DFT results

* a bilayer of H-MoSTe (Te-Mo-S from the bottom) on H-MoSTe (S-Mo-Te from the bottom) midway between AbA BaB and AbA CbC stacking, sites lettered from the bottom, anions in capitals: optB86b-vdW (remark: not checked against measurements; sensitive to the choice of valence shells) energy relative to AbA BaB stacking 40.25 meV per unit cell, interlayer spacing between the facing atomic planes 3.747 Å
* bilayer of H-WSTe (S-W-Te from the bottom) on H-WSTe (Te-W-S from the bottom) midway between AbA BaB and AbA CbC stacking, site letters run upward through the stack, cations lowercase and anions uppercase: rev-vdW-DF2 (remark: not checked against measurements; sensitive to the choice of valence shells) energy relative to AbA BaB stacking 14.26 meV per unit cell, interlayer spacing between the facing atomic planes 3.084 Å